{"formula": "pyrrole adsorbed on bare anatase TiO2(101)", "case": "non-dissociative adsorption, θ = 0.86 nm⁻²", "xc": "HSE06-D3//r2SCAN+rVV10", "energy of adsorption, negative when adsorption is favorable [eV]": -0.94}
{"formula": "cyclohexene adsorbed on hydroxylated α-Al2O3(0001), with 15.3 bridging OH per nm²", "case": "coverage 0.73 per nm², intact", "xc": "ωB97M-V//r2SCAN+rVV10", "remark": "not checked against measurements", "energy of adsorption, negative when adsorption is favorable [eV]": -0.61}
{"formula": "SiMe3Cl adsorbed on bare monoclinic HfO2(001)", "case": "non-dissociative adsorption, θ = 0.95 nm⁻²", "xc": "RPA+rSE@PBEsol//r2SCAN+rVV10", "remark": "not checked against measurements; the surface is metastable, as it has a lower form; at best metastable, as a reacted form is lower in r2SCAN+rVV10; a bond of the surface opens", "energy of adsorption, negative when adsorption is favorable [eV]": -1.34}
{"formula": "SiH3(NMe2) adsorbed on β-Si3N4(0001) with 6.0 NH2 and 6.0 NH per nm²", "case": "non-dissociative adsorption, θ = 0.67 nm⁻²", "xc": "RPA@PBEsol//r2SCAN+rVV10", "remark": "not checked against measurements", "energy of adsorption, negative when adsorption is favorable [eV]": -0.28}
{"formula": "HCHO adsorbed on bare Mo(110)", "case": "coverage 0.89 per nm², intact", "xc": "vdW-DF2", "remark": "the same calculation in r2SCAN+rVV10 missed its lab check", "energy of adsorption, negative when adsorption is favorable [eV]": -1.68}
{"formula": "Br2 adsorbed on Ru(0001), with a full layer of H in fcc hollows", "case": "coverage 0.99 per nm², intact", "xc": "r2SCAN+rVV10", "remark": "not checked against measurements; at best metastable, as a reacted form is lower in r2SCAN+rVV10", "energy of adsorption, negative when adsorption is favorable [eV]": -0.44}
{"formula": "CuCl adsorbate on the Al termination of θ-CuAl2(001) with an existing chlorine adlayer of 8.2 atoms nm⁻²", "case": "simulation cell of 1.46 nm² in the surface plane", "xc": "r2SCAN+rVV10//rev-vdW-DF2", "remark": "the same calculation in rev-vdW-DF2 missed its lab check on clean surfaces; the surface itself rearranges; an adsorbed state may be short-lived; it may split as it lands", "E_ad (negative = bound) [eV]": -2.49, "E_ads − E_ads(clean surface), positive if weaker [eV]": 1.16}
{"formula": "NF3 on the bare (010) surface of orthorhombic NiSi (Pnma, b the shortest lattice parameter)", "case": "non-dissociative adsorption, θ = 0.89 nm⁻²", "xc": "rev-vdW-DF2", "remark": "not checked against measurements; may include a relaxation of the slab itself; the thin slab distorts; the surface is metastable, as it has a lower form; at best metastable, as a reacted form is lower in r2SCAN+rVV10", "energy of adsorption, negative when adsorption is favorable [eV]": -0.29}
{"formula": "atomic N adsorbed on bare TiN(111), ending in Ti", "case": "coverage of 1.08 nm⁻²", "xc": "rev-vdW-DF2", "remark": "the same calculation in r2SCAN+rVV10 missed its lab check", "energy of adsorption, negative when adsorption is favorable [eV]": -7.94, "adsorption energy relative to ½ N2 [eV]": -2.78}
{"formula": "MoOCl4(ads) on bare α-phase MoO3(010)", "case": "non-dissociative adsorption, θ = 0.77 nm⁻²", "xc": "HSE06-D3//r2SCAN+rVV10", "remark": "not checked against measurements", "energy of adsorption, negative when adsorption is favorable [eV]": -0.84}
{"formula": "NH3/AlN(10-10), clean surface", "case": "non-dissociative adsorption, θ = 1.08 nm⁻²", "xc": "rev-vdW-DF2//r2SCAN+rVV10", "remark": "not checked against measurements", "energy of adsorption, negative when adsorption is favorable [eV]": -1.80}
{"formula": "LaCp3 adsorbed on α-cristobalite SiO2(101) with 4.9 single silanols per nm²", "case": "non-dissociative adsorption, θ = 0.61 nm⁻²", "xc": "rev-vdW-DF2//r2SCAN+rVV10", "remark": "the same calculation in r2SCAN+rVV10 missed its lab check", "energy of adsorption, negative when adsorption is favorable [eV]": -1.41}
{"formula": "SiCl3CH3 adspecies on the Si termination of NbSi2(10-12)", "xc": "rev-vdW-DF2", "remark": "this method missed its lab check", "E_ad (negative = bound) [eV]": -0.43, "E_f (vs. CH4(g), SiH4(g), HCl(g), H2(g)) [eV]": -2.81}
{"formula": "SiMe3Cl adsorbed on Ir(111), with a quarter layer of O in fcc hollows (2×2)", "case": "non-dissociative adsorption, θ = 0.98 nm⁻²", "xc": "r2SCAN+rVV10", "remark": "not checked against measurements; at best metastable, as a reacted form is lower in r2SCAN+rVV10", "energy of adsorption, negative when adsorption is favorable [eV]": -0.92}
{"formula": "Al(acac)(CH3)2/Ni(111) adsorption complex", "case": "acac: acetylacetonate", "xc": "r2SCAN+rVV10//rev-vdW-DF2", "remark": "the same calculation in rev-vdW-DF2 missed its lab check; some starts fell apart, so it may be short-lived", "E_ad (negative = bound) [eV]": -1.90, "ΔE_f [Al(s), CH4(g), H2O(g), H2(g) reference] [eV]": 3.47}
{"formula": "O3 on the bare (111) surface of bixbyite Y2O3", "case": "non-dissociative adsorption, θ = 0.52 nm⁻²", "xc": "RPBE-D3//r2SCAN+rVV10", "remark": "its spin isn't that in which it was relaxed; the gap nearly closes, so it's sensitive to the cell and method", "energy of adsorption, negative when adsorption is favorable [eV]": -1.29}